Relaxed structures from a DFT study of N on As's site at the As core of the 30° Shockley partial in GaAs (F-43m)

They can include metastable forms and reference structures, such as a clean host or a free molecule. Learned potentials proposed many of the starting structures, and made any amorphous part.

The defect in the dipole's cell (As287Ga288N, charge +2), relaxed in r2SCAN:
576
Lattice="21.4436 -19.6645 0.9696 20.3312 19.6645 -0.8532 0 0 16.0337" pbc="T T T"
As 12.497 9.406 -0.362
Ga 28.739 10.255 -0.29
As 17.164 6.083 -0.186
As 24.153 6.127 -0.156
Ga 19.488 6.912 -0.155
Ga 26.461 6.947 -0.208
As 19.477 9.376 -0.17
As 26.439 9.404 -0.215
Ga 14.83 10.211 -0.237
Ga 21.796 10.196 -0.165
As 14.858 12.675 -0.21
Ga 24.117 13.476 -0.159
As 21.907 2.852 -0.072
Ga 17.206 3.612 -0.116
Ga 24.215 3.672 -0.098
As 21.806 12.657 -0.131
Ga 17.187 13.486 -0.141
As 17.257 15.946 -0.052
As 24.15 15.934 -0.083
Ga 22.011 0.399 0.047
Ga 19.588 16.779 -0.029
Ga 14.819 0.27 0.069
Ga 26.864 -2.862 0.238
N 12.933 -0.451 0.157
Ga 12.987 -2.522 0.269
As 29.299 -6.943 0.402
As 31.645 -3.59 0.395
Ga 10.771 -6.236 0.465
Ga 31.626 -6.074 0.495
As 10.84 -3.803 0.469
As 8.424 -6.966 0.59
Ga 6.118 -2.902 0.711
As 6.204 -0.427 0.842
Ga 33.999 -2.812 0.857
Ga 3.951 0.444 0.96
As 41.233 -0.42 1.096
Ga 38.941 0.416 1.162
As 4.238 2.887 1.199
As 34.165 -0.368 1.286
Ga 6.6 3.688 1.256
As 6.647 6.144 1.367
Ga 34.491 3.752 1.504
As 34.529 6.194 1.539
As 11.467 2.719 1.633
Ga 8.998 6.913 1.556
Ga 11.332 10.248 1.617
As 32.193 2.993 1.678
As 13.687 6.126 1.719
Ga 29.909 7.003 1.67
As 29.894 9.445 1.691
As 9.658 -0.632 1.757
Ga 11.942 0.257 1.792
Ga 13.736 3.672 1.792
As 27.623 6.138 1.788
Ga 16.013 6.935 1.801
Ga 22.984 6.932 1.847
As 16 9.395 1.779
As 22.96 9.388 1.835
Ga 18.323 10.208 1.83
Ga 25.271 10.203 1.797
As 25.269 12.655 1.826
As 18.412 2.85 1.909
As 25.38 2.855 1.91
Ga 20.73 3.663 1.917
Ga 27.679 3.68 1.85
As 20.67 6.117 1.857
As 18.342 12.668 1.866
Ga 20.661 13.486 1.882
Ga 23.036 16.776 1.947
As 23.207 -0.42 2.047
As 30.043 -0.413 1.955
Ga 18.494 0.403 2.03
Ga 25.513 0.4 2.01
As 20.718 15.946 1.969
As 16.169 -0.424 2.061
As 18.735 -16.783 2.208
Ga 21.048 -15.953 2.171
As 21.04 -3.682 2.19
As 14.077 -3.612 2.245
Ga 16.392 -2.863 2.224
Ga 23.354 -2.872 2.192
As 21.112 -13.498 2.253
Ga 16.499 -12.658 2.313
Ga 23.433 -12.682 2.261
As 16.502 -10.205 2.335
As 23.455 -10.225 2.291
Ga 18.814 -9.399 2.291
Ga 25.781 -9.415 2.334
As 25.771 -6.957 2.308
As 18.789 -6.945 2.274
Ga 14.133 -6.092 2.318
Ga 21.103 -6.136 2.259
As 28.054 -3.684 2.286
Ga 30.375 -2.827 2.322
Ga 28.099 -6.142 2.38
Ga 9.572 -3.012 2.398
Ga 32.169 0.652 2.383
As 30.457 -10.271 2.484
Ga 11.878 -9.425 2.463
As 11.862 -6.978 2.493
As 32.796 -6.938 2.535
Ga 7.241 -6.195 2.608
As 7.264 -3.752 2.664
Ga 7.539 0.422 2.742
Ga 35.136 -6.154 2.752
As 35.193 -3.693 2.842
Ga 37.547 -2.89 2.928
As 2.858 -0.422 2.962
Ga 0.569 0.424 3.029
As 37.794 -0.434 3.147
Ga 35.507 0.369 3.253
As 7.814 2.827 3.251
As 35.62 2.859 3.463
Ga 10.208 3.513 3.58
As 10.184 6.02 3.576
Ga 33.38 6.998 3.561
As 12.496 9.397 3.647
Ga 31.085 3.85 3.69
As 31.052 6.265 3.679
Ga 12.494 6.921 3.698
Ga 28.737 10.228 3.716
As 14.924 2.848 3.842
As 28.841 2.86 3.842
As 17.187 6.124 3.824
As 24.154 6.123 3.849
Ga 26.461 6.947 3.797
As 19.489 9.394 3.837
As 26.432 9.4 3.791
Ga 14.826 10.212 3.771
Ga 21.806 10.209 3.842
As 14.848 12.679 3.801
Ga 24.134 13.488 3.847
As 21.906 2.852 3.931
Ga 17.243 3.669 3.897
Ga 24.212 3.667 3.907
Ga 19.507 6.936 3.854
As 21.82 12.669 3.875
Ga 17.178 13.485 3.871
As 24.19 15.949 3.921
As 19.714 -0.415 4.036
Ga 22.024 0.398 4.029
Ga 28.912 0.378 3.979
As 17.239 15.946 3.968
Ga 19.566 16.776 3.983
As 12.747 -0.44 4.104
As 26.624 -0.425 4.057
Ga 15.058 0.399 4.088
As 22.194 -16.779 4.17
Ga 17.58 -15.956 4.227
Ga 24.526 -15.95 4.178
As 17.57 -3.685 4.216
As 24.53 -3.691 4.22
Ga 19.87 -2.864 4.181
As 17.642 -13.496 4.301
As 24.592 -13.496 4.268
Ga 19.954 -12.678 4.264
Ga 26.926 -12.686 4.33
As 19.968 -10.221 4.294
Ga 15.342 -9.381 4.341
Ga 22.287 -9.409 4.291
As 22.268 -6.953 4.273
As 15.311 -6.922 4.317
Ga 17.626 -6.136 4.278
Ga 24.591 -6.146 4.297
Ga 12.958 -2.873 4.293
Ga 26.851 -2.871 4.255
As 13.05 -10.229 4.435
As 26.957 -10.225 4.352
As 29.303 -6.941 4.41
As 31.662 -3.587 4.4
Ga 29.294 -9.417 4.461
Ga 10.673 -6.128 4.488
Ga 31.632 -6.073 4.501
As 10.649 -3.652 4.496
As 8.387 -6.989 4.599
Ga 6.18 -2.898 4.714
As 6.438 -0.436 4.807
Ga 34.041 -2.849 4.852
Ga 4.109 0.418 4.93
Ga 32.251 0.648 4.868
As 41.165 -0.421 5.121
Ga 38.873 0.421 5.203
As 4.262 2.874 5.197
As 34.38 -0.433 5.281
Ga 6.612 3.675 5.256
As 6.657 6.134 5.362
Ga 34.511 3.757 5.482
As 34.536 6.198 5.547
Ga 9.006 6.898 5.544
As 32.228 2.975 5.64
Ga 11.332 10.247 5.624
As 11.397 2.778 5.714
As 13.68 6.11 5.734
Ga 29.902 7.005 5.709
As 29.889 9.442 5.711
Ga 13.732 3.647 5.815
Ga 27.668 3.681 5.829
As 27.615 6.137 5.796
Ga 16.008 6.934 5.812
As 15.998 9.394 5.786
As 22.959 9.388 5.843
Ga 18.323 10.206 5.837
Ga 25.269 10.197 5.807
As 25.258 12.648 5.842
As 18.434 2.858 5.916
As 25.37 2.853 5.918
Ga 20.744 3.67 5.927
As 20.679 6.124 5.865
Ga 22.991 6.933 5.854
As 18.344 12.666 5.871
Ga 20.664 13.487 5.885
Ga 23.04 16.782 5.941
As 30.238 -0.355 5.95
Ga 18.586 0.407 6.041
Ga 25.469 0.397 6.043
As 20.723 15.946 5.966
As 16.297 -0.42 6.065
As 23.171 -0.422 6.065
As 18.721 -16.779 6.222
Ga 21.038 -15.95 6.182
As 21.034 -3.681 6.201
Ga 16.411 -2.871 6.212
Ga 23.347 -2.873 6.203
Ga 11.634 0.378 6.227
As 21.107 -13.494 6.263
Ga 16.502 -12.651 6.315
Ga 23.429 -12.674 6.271
As 16.499 -10.197 6.341
As 23.455 -10.218 6.3
Ga 18.813 -9.399 6.302
Ga 25.783 -9.408 6.344
As 18.784 -6.946 6.287
As 25.778 -6.948 6.317
Ga 14.16 -6.154 6.344
Ga 21.098 -6.136 6.269
As 14.119 -3.703 6.283
As 28.077 -3.665 6.291
Ga 30.403 -2.79 6.321
Ga 11.876 -9.44 6.441
As 11.865 -7 6.434
Ga 28.11 -6.129 6.387
As 30.462 -10.282 6.484
As 32.792 -6.939 6.545
Ga 7.229 -6.212 6.627
Ga 9.528 -3.006 6.618
As 7.23 -3.773 6.709
Ga 35.131 -6.154 6.772
As 35.179 -3.691 6.877
Ga 37.528 -2.879 6.95
As 2.884 -0.414 6.907
Ga 7.361 0.432 6.944
Ga 0.592 0.425 6.988
As 9.527 -0.614 7.248
As 37.713 -0.416 7.202
Ga 35.413 0.444 7.341
As 7.765 2.85 7.287
As 35.602 2.905 7.483
Ga 10.154 3.592 7.633
As 10.163 6.069 7.606
Ga 33.371 6.998 7.569
Ga 31.086 3.727 7.678
As 31.069 6.18 7.679
Ga 12.494 6.927 7.71
As 12.497 9.402 7.656
Ga 28.722 10.224 7.727
As 28.812 2.882 7.841
As 17.194 6.133 7.832
Ga 26.456 6.935 7.809
As 19.488 9.396 7.847
As 26.425 9.387 7.802
Ga 14.829 10.211 7.78
As 14.857 12.675 7.807
Ga 28.99 0.436 7.914
As 14.948 2.852 7.855
As 21.909 2.851 7.945
Ga 17.259 3.68 7.9
Ga 24.215 3.668 7.919
As 24.149 6.122 7.861
Ga 19.513 6.94 7.862
Ga 21.803 10.206 7.851
As 21.806 12.664 7.886
Ga 17.188 13.486 7.876
Ga 24.116 13.477 7.857
As 24.142 15.933 7.934
As 26.685 -0.412 8.034
As 17.257 15.946 7.965
Ga 19.587 16.78 7.988
As 19.719 -0.414 8.083
Ga 15.207 0.414 8.073
Ga 22.021 0.397 8.063
As 22.201 -16.78 8.169
Ga 24.532 -15.953 8.177
Ga 17.578 -15.946 8.243
As 17.562 -3.683 8.229
As 24.537 -3.682 8.226
Ga 19.866 -2.866 8.196
As 12.961 -0.454 8.161
As 17.637 -13.485 8.314
As 24.596 -13.498 8.268
Ga 19.952 -12.675 8.276
Ga 26.933 -12.697 8.332
As 19.969 -10.218 8.304
Ga 22.287 -9.405 8.301
As 22.269 -6.947 8.281
Ga 17.62 -6.137 8.292
Ga 24.593 -6.139 8.303
Ga 12.986 -2.913 8.3
Ga 26.86 -2.862 8.254
As 13.029 -10.218 8.447
As 26.958 -10.233 8.357
Ga 15.338 -9.404 8.362
As 15.311 -6.953 8.352
As 29.301 -6.951 8.418
As 31.644 -3.591 8.412
Ga 29.296 -9.431 8.466
Ga 10.73 -6.304 8.483
Ga 31.626 -6.076 8.512
As 10.758 -3.896 8.488
As 8.392 -7.007 8.607
Ga 6.105 -2.9 8.729
Ga 34 -2.813 8.874
As 6.149 -0.428 8.871
Ga 3.912 0.445 8.98
As 41.234 -0.419 9.114
Ga 38.942 0.417 9.179
As 4.229 2.886 9.218
As 34.168 -0.369 9.303
Ga 6.593 3.686 9.283
As 6.644 6.141 9.387
Ga 34.491 3.752 9.522
As 34.528 6.195 9.558
Ga 8.994 6.907 9.583
Ga 11.332 10.246 9.635
As 11.437 2.8 9.71
As 32.193 2.993 9.695
As 13.69 6.126 9.74
Ga 29.908 6.996 9.689
As 29.891 9.435 9.708
As 9.587 -0.624 9.782
Ga 13.751 3.669 9.824
As 27.62 6.133 9.806
Ga 16.015 6.943 9.821
As 16.001 9.401 9.798
Ga 18.325 10.212 9.849
Ga 25.27 10.2 9.815
As 25.264 12.653 9.844
As 18.428 2.857 9.929
As 25.377 2.853 9.929
Ga 20.739 3.669 9.937
Ga 27.677 3.676 9.869
As 20.676 6.124 9.875
Ga 22.989 6.934 9.866
As 22.96 9.389 9.853
As 18.342 12.671 9.885
Ga 20.661 13.488 9.901
As 30.041 -0.412 9.97
Ga 25.506 0.398 10.032
As 20.716 15.947 9.987
Ga 23.033 16.777 9.967
As 16.274 -0.415 10.13
As 23.198 -0.418 10.077
Ga 11.764 0.395 10.134
Ga 18.569 0.407 10.089
As 18.734 -16.782 10.224
Ga 21.047 -15.952 10.187
As 21.039 -3.679 10.212
Ga 16.41 -2.867 10.232
Ga 23.354 -2.871 10.212
As 21.111 -13.497 10.269
Ga 16.497 -12.652 10.335
Ga 23.433 -12.681 10.277
As 23.454 -10.224 10.307
Ga 18.811 -9.399 10.312
Ga 25.781 -9.415 10.349
As 25.77 -6.957 10.323
As 18.785 -6.945 10.297
Ga 21.1 -6.134 10.279
As 14.117 -3.7 10.317
As 28.053 -3.685 10.3
Ga 30.374 -2.826 10.338
As 16.496 -10.197 10.365
Ga 14.155 -6.151 10.37
Ga 28.099 -6.143 10.393
Ga 9.56 -3.012 10.42
Ga 32.169 0.651 10.398
As 30.458 -10.276 10.505
Ga 11.875 -9.438 10.483
As 11.862 -6.996 10.509
As 32.796 -6.94 10.552
Ga 7.235 -6.201 10.625
As 7.254 -3.757 10.679
Ga 35.136 -6.155 10.77
Ga 7.501 0.413 10.761
As 35.194 -3.694 10.859
Ga 37.548 -2.891 10.946
As 2.848 -0.422 10.993
Ga 0.562 0.424 11.053
As 37.797 -0.435 11.165
Ga 35.51 0.368 11.271
As 7.809 2.822 11.276
As 35.62 2.858 11.48
As 10.175 6.036 11.627
Ga 33.381 6.998 11.581
Ga 10.198 3.535 11.663
Ga 31.086 3.849 11.708
As 31.052 6.264 11.699
Ga 12.493 6.92 11.72
As 12.495 9.397 11.666
Ga 28.737 10.225 11.732
As 17.186 6.123 11.841
Ga 26.461 6.946 11.816
As 26.431 9.399 11.81
Ga 14.826 10.212 11.791
As 14.848 12.679 11.82
As 14.922 2.846 11.873
As 28.842 2.86 11.861
Ga 17.241 3.667 11.911
Ga 24.212 3.666 11.928
As 24.154 6.122 11.869
Ga 19.506 6.935 11.872
As 19.489 9.394 11.855
Ga 21.806 10.209 11.861
As 21.82 12.669 11.894
Ga 17.178 13.485 11.891
Ga 24.135 13.488 11.866
As 24.191 15.949 11.94
Ga 28.913 0.378 11.996
As 21.906 2.851 11.954
As 17.239 15.946 11.987
Ga 19.567 16.776 12.003
As 19.716 -0.413 12.111
As 26.625 -0.425 12.075
Ga 15.064 0.397 12.11
Ga 22.025 0.398 12.075
As 22.191 -16.779 12.188
Ga 17.58 -15.956 12.244
Ga 24.521 -15.949 12.197
As 17.572 -3.682 12.237
As 24.531 -3.691 12.239
Ga 19.873 -2.864 12.207
As 17.642 -13.496 12.32
As 24.59 -13.495 12.286
Ga 19.954 -12.678 12.282
Ga 26.924 -12.684 12.349
As 19.968 -10.22 12.312
Ga 22.287 -9.409 12.308
As 22.268 -6.952 12.29
Ga 17.626 -6.133 12.303
Ga 24.591 -6.146 12.313
Ga 12.957 -2.878 12.311
Ga 26.852 -2.872 12.271
As 12.754 -0.441 12.297
As 26.956 -10.223 12.368
Ga 15.341 -9.376 12.383
As 15.309 -6.915 12.386
As 29.303 -6.939 12.425
As 31.662 -3.587 12.416
As 13.049 -10.229 12.459
Ga 29.292 -9.413 12.477
Ga 10.671 -6.133 12.496
Ga 31.632 -6.072 12.517
As 10.648 -3.657 12.509
As 8.386 -6.991 12.614
Ga 6.182 -2.9 12.732
As 6.444 -0.438 12.839
Ga 34.041 -2.849 12.868
Ga 32.253 0.647 12.884
Ga 4.115 0.418 12.956
As 41.165 -0.422 13.146
Ga 38.874 0.419 13.223
As 4.26 2.876 13.216
As 34.381 -0.434 13.298
Ga 6.609 3.679 13.271
As 6.654 6.139 13.381
Ga 34.512 3.756 13.499
As 34.537 6.197 13.565
Ga 8.996 6.922 13.575
Ga 11.331 10.252 13.641
As 32.23 2.973 13.658
Ga 29.905 7.012 13.728
As 29.893 9.451 13.729
As 11.431 2.664 13.782
Ga 13.703 3.638 13.843
Ga 27.671 3.684 13.847
As 13.675 6.102 13.751
As 27.618 6.141 13.814
Ga 16.002 6.923 13.83
As 15.996 9.386 13.805
Ga 25.269 10.197 13.826
As 18.418 2.85 13.935
As 25.373 2.854 13.937
Ga 20.733 3.663 13.947
As 20.672 6.117 13.883
Ga 22.986 6.93 13.873
As 22.959 9.385 13.861
Ga 18.32 10.202 13.856
As 25.263 12.649 13.859
As 18.344 12.663 13.889
Ga 20.664 13.485 13.904
As 30.241 -0.356 13.967
As 20.726 15.945 13.985
Ga 23.043 16.781 13.96
As 16.193 -0.418 14.146
As 23.181 -0.423 14.095
Ga 18.515 0.404 14.1
Ga 25.477 0.399 14.065
As 18.721 -16.781 14.238
Ga 21.038 -15.951 14.2
As 21.036 -3.684 14.224
Ga 16.402 -2.859 14.221
Ga 23.35 -2.875 14.224
As 21.107 -13.495 14.28
Ga 16.504 -12.655 14.336
Ga 23.429 -12.674 14.288
As 23.456 -10.218 14.316
Ga 18.815 -9.398 14.322
As 18.787 -6.945 14.308
As 25.78 -6.948 14.333
Ga 21.102 -6.138 14.288
As 28.078 -3.664 14.307
Ga 30.404 -2.79 14.337
As 16.503 -10.202 14.369
Ga 25.784 -9.407 14.361
Ga 14.136 -6.088 14.401
Ga 28.11 -6.128 14.403
As 14.087 -3.605 14.351
As 30.457 -10.266 14.506
Ga 11.879 -9.429 14.461
As 11.864 -6.983 14.451
As 32.792 -6.936 14.562
Ga 7.235 -6.21 14.644
Ga 9.538 -3.015 14.639
Ga 11.836 0.234 14.568
As 7.237 -3.771 14.724
Ga 35.131 -6.152 14.79
As 35.179 -3.69 14.894
As 2.895 -0.415 14.932
Ga 7.422 0.456 14.949
Ga 37.527 -2.878 14.967
Ga 0.6 0.424 15.01
As 37.711 -0.416 15.22
As 9.589 -0.63 15.299
As 7.789 2.87 15.296
Ga 35.411 0.443 15.358
As 35.602 2.903 15.5
Ga 10.193 3.595 15.635
As 10.167 6.073 15.617
Ga 33.373 7.001 15.586
Ga 31.088 3.73 15.694
As 31.071 6.183 15.696
Ga 12.493 6.932 15.722
Ga 28.998 0.438 15.931
As 14.874 2.762 15.87
As 28.815 2.884 15.858
As 19.704 -0.418 16.1
As 26.695 -0.412 16.052
As 22.202 -16.78 16.187
Ga 24.532 -15.953 16.194
As 17.549 -3.673 16.246
As 24.542 -3.684 16.244
Ga 19.856 -2.87 16.213
Ga 17.58 -15.951 16.26
As 17.641 -13.492 16.33
As 24.595 -13.498 16.286
Ga 19.954 -12.677 16.293
Ga 26.931 -12.695 16.35
As 19.973 -10.22 16.321
Ga 22.291 -9.406 16.318
As 22.274 -6.95 16.298
Ga 17.62 -6.125 16.308
Ga 24.597 -6.141 16.321
As 26.957 -10.231 16.375
Ga 15.335 -9.394 16.378
As 15.309 -6.936 16.369
As 13.029 -10.212 16.464
Ga 29.292 -9.419 16.486
